Computed values

crystal  space group  system  theory  remark  result
antifluorite Mg₂Si  -  self-trapped hole (STH)  DFT-r2SCAN  no self-trapped carrier was found  self-trapping energy E_ST 0.00 eV
orthorhombic S3 Sc2  Fddd  Mn(Sc) defect, on the 16g position, fractional coordinates 0.12, 0.12, 0.04  r²SCAN with HSE06 band edges  -  (+/0) thermodynamic transition level above the valence band edge 0.70 eV; (+/0) thermodynamic transition level below the conduction band edge 1.29 eV; (0/-) thermodynamic transition level above the valence band edge 1.19 eV; (0/-) thermodynamic transition level below the conduction band edge 0.81 eV
hexagonal In1 Sn1 Sr1 (101̄4) surface  P6₃/mmc  top layer In, then Sn, Sn, In and 4 Sr  DFT-r2SCAN  -  surface formation energy 0.54 J m-2
monoclinic Ge1 O6 Te2 (011) surface  P2₁/c  top layer O, then Te and O  DFT-r2SCAN  -  height of occupied surface states above the valence-band maximum (VBM) 0.26 eV; lowest empty surface level below the bottom of the conduction band 0.18 eV; half the trace of the surface stress tensor (tensile positive) 0.8 N/m
θ-Al₂O₃  -  migration of the N interstitial, charge state -3  DFT-r2SCAN  -  ΔE_m ([0 1 0] direction) 1.54 eV; (2 0 1) in-plane migration barrier (upper bound) 3.34 eV; upper-bound estimate of the three-dimensional migration energy barrier 3.49 eV
monoclinic Ag1 In1 Te3 Zn1  Cm  Mg(In) defect  r²SCAN+rVV10 with HSE06 band edges  -  (0/-) thermodynamic transition level above the valence band edge 0.03 eV; (0/-) thermodynamic transition level below the conduction band edge 0.99 eV
monoclinic Br4 O3 U2  C2/m  -  r²SCAN+rVV10  -  E_above_hull 35 meV atom⁻¹; cohesion energy 5.34 eV per atom; density 5.48 g/cc; DFT+SOC formation energy -2.431 eV per atom
ZrNiGa2  I4mm  (110) surface, ending in half a plane of Ni2Ga4 over Zr  DFT-r2SCAN  -  surface formation energy 1.71 J m-2
orthorhombic Co1 Pd1  Cmcm  dilute Si impurity  DFT-r2SCAN  it replaces Co  solution energy referenced to the solute chemical potential at saturation 1.18 eV; change in volume on solute incorporation 0.8 Å³ per solute atom
tetragonal Be1 P4 Si2 Zn1  I4̄  Va(Zn) defect  r²SCAN with HSE06 band edges  further charges may be stable  ZPL of the conduction-band-to-defect transition (initial charge state +2) 1.21 eV; lattice reorganization energy λ (e⁻ capture, initial q = +2) 0.24 eV; mean energy of the phonons coupled to electron capture by a center of charge +2 36 meV; lower-bound Huang-Rhys factor for capture of an electron by the defect with charge +2 6.7; configuration-coordinate crossing-point barrier for electron capture by the +2 charge state 0.98 eV; peak emission energy E_em for electron capture at charge +2 (if radiative) 0.97 eV
hexagonal Ba3 Fe1 Ir2 O9 (101̄0) surface  P6₃/mmc  top layer half a layer of Ba₂Fe₂, then O  DFT-r2SCAN  -  μ_loc (topmost Fe atoms) 2.49 μB
orthorhombic FeSe₂  -  self-trapped hole (STH)  DFT-r2SCAN  no self-trapped carrier was found  self-trapping energy E_ST 0.00 eV